{"compound": "InCs3F6", "space_group": "I4/mmm", "system": "same cell size and shape as Cs3TlF6", "method": "r²SCAN", "calculated band gap [eV]": 5.45}
{"compound": "Zr4O2SbS", "space_group": "P-6m2", "method": "TM", "calculated band gap [eV]": 0.00}
{"compound": "CoFe7", "space_group": "Pmmm", "method": "PBEsol+DMFT", "calculated band gap [eV]": 0.00}
{"compound": "Al2PAs", "space_group": "R3m", "system": "-2.4% biaxial strain parallel to (10-10), zero out-of-plane strain", "method": "DSH", "calculated band gap [eV]": 2.00}
{"compound": "SbInO3", "space_group": "Cm", "method": "DSH", "calculated band gap [eV]": 5.22}
{"compound": "SiSn", "space_group": "P3m1", "method": "evGW@r2SCAN", "calculated band gap [eV]": 0.97}
{"compound": "In2Y2SeS5", "space_group": "Cm", "method": "r2SCAN+D3(BJ)", "calculated band gap [eV]": 1.07}
{"compound": "AgCd2AlS4", "space_group": "I-42m", "method": "TPSSh", "calculated band gap [eV]": 2.17}